Formula & System & Theory & Remark & s-orbital spin population in the atom's PAW sphere [electrons] \\
\hline
amorphous InGaZnO4 (cooled at 3 K/ps) & H atom (neighbours Zn at 1.70 Å (which has 4 O), Zn at 1.83 Å (5 O); nearest O at 2.48 and 2.57 Å) at interstitial H (charge 0; as H on metal; nearest metals Zn at 1.7 Å, Zn at 1.8 Å, Ga at 2.9 Å, Zn at 3.4 Å and Zn at 3.5 Å) & r2SCAN & a learned potential made the glass; this form is never the stable one in HSE06 & 0.174 \\